First-principles data

HSE06-D3(BJ)//r2SCAN+rVV10 gives the reaction O-InMe2* + O3 → O-InMe(CH2-OOOH)* (oxidant's insertion; following O-H* + InMe3 → O-InMe2* + CH4; the grafted In is bonded to one O and one OH of the surface) on OH-terminated α-cristobalite SiO2(101), 4.9 single SiOH/nm² (surface supercell of 1.63 nm²) (remark: not checked against measurements; an electron probably moves on adsorption; the surface has already gained unpaired spins) an adsorption energy before reaction (negative if bound) of -0.44 eV.